Computed values

Task: estimate the r²SCAN+rVV10 result for the band of the rock of SiH2 bonded to Cl and Si (mixed with the motion of the slab's own bonds; one mode per cell) at the reacting site before the step SiH2Cl* → SiH* + HCl(g) (at two bonded surface atoms (Si-SiH2Cl and Si-H)) on otherwise H-covered Si(110) (1.3 nm² cell) (remark: not checked against measurements; this method's intensities are noisy on Si and Ge, and weak ones by twofold or more).
Answer: integrated IR absorption intensity per cell, polarised along the surface normal 0.0 km/mol

Task: estimate the DFT-PBEsol result for the band of the torsion of CH3 bonded to N (mixed with the rock of CH3 bonded to N; one mode per cell) at the reacting site before the step O-H* + O-Hf(C5H5)(NMe2)2* → (O)2Hf(C5H5)(NMe2)* + HNMe2 (earlier: HfCp(NMe2)3 binds at O-H and loses NMe2 as HNMe2) on a-SiO2 surface at a coverage of 4.1 OH/nm² (lateral cell size 1.5 nm²) (remark: not checked against measurements; one small patch, and a learned potential made the glass).
Answer: integrated IR absorption intensity per cell, polarised along the surface normal 0.2 km/mol